DFT results

Task: estimate the r2SCAN result for Ru3Ir5 (space group Cmmm).
Answer: real relative permittivity (n² − k²) at 633 nm -24 and imaginary permittivity ε″ at 633 nm 43